Simulation summary

Compound	Case	Theory	Isotropic ¹⁷O HFCC [MHz]	Anisotropic ¹⁷O hyperfine coupling constant b (A∥ = a + 2b) [MHz]	¹⁷O quadrupolar coupling constant C_Q [MHz]	Spin-up minus spin-down electron count in the atom's Voronoi cell [electrons]
m-zirconium oxide	La_Zr–N_O center, charge +3, spin 1/2, on the O site with 3 Zr at a mean 2.09 Å, about C1 symmetry, nucleus: O with 1 N at 1.36 Å and 3 Zr at 2.30 to 2.36 Å, 1.36 Å from the atom with the most spin	PBEsol on HSE06 geometries	-6.68	-23.8	-11.3	0.135